1. ordered In<sub>0.75</sub>Ga<sub>0.25</sub>Sb<sub>0.25</sub>P<sub>0.75</sub> [No. 160], -1.5% biaxial strain in the (0001) plane: DFT-HSE06 calculated E<sub>gap</sub> 0.83 eV